Compound & Symmetry & System & Functional & Remark & Result \\
\hline
H2 adsorbed on Si/Ti-terminated Ti5Si3(0001) & - & - & RPBE//rev-vdW-DF2 & the same calculation in rev-vdW-DF2 missed its lab check; the program warned about an electronic state & adsorption energy (negative values indicate binding) -0.17 eV \\
pristine TiN(100) & - & bis(ethylcyclopentadienyl)ruthenium adsorbed on a full inhibitor layer of butanethiol (bound by BuSH → C4H9S* + ½ H2; 5.6 per nm²), less one molecule per cell,, 1.78 nm² periodic slab model & r²SCAN+rVV10 & the reference layer relaxed to a lower form & min. d(H···H) between adsorbate and inhibitor 2.20 Å; h(Ru) of the precursor above the uppermost heavy atom of the unperturbed layer 2.5 Å; net QTAIM (Bader) charge of the adsorbed species 0.01 e \\
Si(100)-(2×1), with one Cl on each dimer atom & - & etch step (*Ge)(*Si)SiCl2 + HCl(g) → (*Si)SiCl3 + *GeH (HCl breaking the Si-Ge back bond; once the site has reacted with 1 Cl2; Ge in place of one of the site's Si neighbours), 1.18 nm² cell & transition-state theory on RPBE//r²SCAN+rVV10 & r2SCAN+rVV10 missed its lab check on barriers; includes the strain of a crowded layer & log10 of the rate per empty site in s⁻¹ for gas-phase reactant at 1 Torr crossing the barrier at 25 °C -31.1; log10 of the rate per empty site in s⁻¹ for gas-phase reactant at 1 Torr crossing the barrier at 250 °C -16.6; log10 of the rate per empty site in s⁻¹ for gas-phase reactant at 1 Torr crossing the barrier at 600 °C -8.7 \\
cyclo[CH(SiI$_{2}$)CHCHCHCH](ads) on Si-terminated MoSi$_{2}$(10$\bar{1}$1) (hexagonal phase) & - & - & rev-vdW-DF2 & the surface itself rearranges; some starts fell apart, so it may be short-lived & net QTAIM charge on the adsorbate -1.32 e; ΔΦ upon adsorption (1 adsorbate per 1.07 nm²) -0.21 eV; highest unscaled harmonic adsorbate frequency ω$_{max}$ 3124 cm⁻¹ \\
gas-phase reaction GeH3(OiPr) → GeH4 + Me2CO & - & - & transition-state theory on r²SCAN-D4//PBE0-D3(BJ) & not checked against measurements & decadic logarithm of k∞ in s⁻¹ at a temperature of 200 °C -14.1; decadic logarithm of k∞ in s⁻¹ at a temperature of 300 °C -9.4; decadic logarithm of k∞ in s⁻¹ at a temperature of 400 °C -6.1 \\
normal spinel MgAl$_{2}$O$_{4}$ & - & La substituting for Al & DD-RSH-CAM & less sure for a partly filled d or f shell; the host's gap may be too wide; the carriers may be the host's own & ε(+/0) − E$_{v}$ 1.87 eV; E$_{c}$ − ε(+/0) 7.37 eV \\
aqueous-phase [Ta(C$_{10}$H$_{12}$N$_{2}$O$_{8}$)(OH)(H$_{2}$O)] & - & square antiprismatic, singlet, ligand bound by 2 amine N and 4 carboxyl O; ligand, in any protonation state: ethylenediaminetetraacetate & ωB97M-V/SMD//B3LYP-D4 with no outer waters & - & E$_{HOMO}$ -10.527 eV; E(LUMO) (may correspond to a diffuse state) -0.099 eV; Gibbs energy of solvation in a continuum solvent -218.2 kJ mol⁻¹; dipole moment μ 9.77 D \\
Al & Fm-3m & Ti-N pair (Ti on Al's site and interstitial N), 108-site supercell & r²SCAN & not checked against measurements; the interaction reaches far, so further shells and periodic images may matter; only an order of magnitude, with no vibrational entropy & common logarithm of the equilibrium pair formation constant at 100 °C (pairs over the product of unbound solutes, each normalised per host atom, at infinite dilution) 2.9; common logarithm of the equilibrium pair formation constant at 400 °C (pairs over the product of unbound solutes, each normalised per host atom, at infinite dilution) 2.1 \\
single H atom trapped in an O vacancy in low-density amorphous InGaZnO$_{4}$ (4.75 g cm⁻³) & - & q = +1, H–Ga = 1.59 Å, H–In = 2.33 Å, nearest O at 2.60 Å from H & r²SCAN & a learned potential made the glass; this method's wavenumbers just missed their lab check & highest harmonic wavenumber of H 1794 cm⁻¹; q$_{Bader}$(H) -0.45 e \\
one Ag atom on free-standing monolayer 1H-MoS2 with two S vacancies, one in each face and as close as they can be, at 2% biaxial tension & - & where it lands & r²SCAN+rVV10 & this method missed its lab check & distance of the atom from the monolayer mid-plane 2.17 Å \\
clean Cu(111) & - & Si atom (bonded to 3 H and N, and to 3 Cu of the surface; one of 2 alike) of intact adsorbed trisilylamine, adsorbed at a surface density of 1.14 × 10¹⁴ per cm² & r²SCAN ΔSCF on r²SCAN+rVV10 geometries & its lab check passed, but had no case like this & BE(Si 2p3/2) relative to the Fermi edge with single-line experimental calibration 100.83 eV \\
gas-phase dissociative electron attachment e⁻ + Mo(dmae) → Mo + dmae⁻ & - & dmae: 2-dimethylaminoethoxo & ωB97M-V//ωB97X-D3(BJ) & not checked against measurements & E$_{th}$ (thermochemical, 0 K) 1.56 eV \\
amorphous In-Ga-Zn oxide (In:Ga:Zn = 4:2:3) & - & In atom (bonded to 5 O; 3.13 Å from the defect) at interstitial H (charge -1; as H on metal; nearest metals Zn at 1.6 Å, In at 1.9 Å, In at 2.4 Å, In at 3.1 Å and In at 3.2 Å) & HSE06 on r²SCAN geometries & such values missed their lab check, which had only other elements; a learned potential made the glass; usually not the lowest form at this charge; includes a lasting rearrangement of the glass & ¹¹⁵In quadrupole coupling C_Q (eQV_zz/h) 143 MHz \\
HfCo2Si2 & I4/mmm & - & RPBE + Boltzmann transport & the same calculation in r2SCAN missed its lab check & a-axis electron mean free path at 295 K, ρλ/ρ$_{ph}$ 8.02 nm; EMFP at 295 K, ∥ c (ρλ product / phonon-limited resistivity) 9.92 nm; current-weighted average electronic mean free path in the a direction at 295 K 9.48 nm; current-weighted electron MFP along c at 295 K 10.4 nm \\
gaseous Ru(allyl)Br(CO)2 & - & name: (allyl)bromodicarbonylruthenium & PBE0-D3(BJ)//ωB97X-D3(BJ) & not checked against measurements & first vertical ionization energy 8.30 eV; ionization energy (adiabatic) 8.05 eV; vertical electron affinity 1.44 eV; adiabatic electron affinity E$_{ea}$ 2.02 eV; vertical detachment energy of the anion 2.53 eV \\
a-In–Ga–Zn–O with cation ratio In:Ga:Zn = 2:1:1 & - & O atom (bonded to 2 In and 1 Ga; 3.47 Å from the defect) at an O vacancy holding one H (charge -1; as H on metal; the missing O was bonded to 3 In and 1 Zn; nearest metals Zn at 1.9 Å, In at 2.2 Å, In at 2.2 Å, In at 2.8 Å and Zn at 3.5 Å) & r²SCAN & such values missed their lab check; a learned potential made the glass; it may ionize in a larger cell; metals trap two of the electrons, and in HSE06 such forms are almost never as stable as charge +1 & C_Q(¹⁷O) 4.05 MHz; electric-field-gradient (EFG) asymmetry η 0.32 \\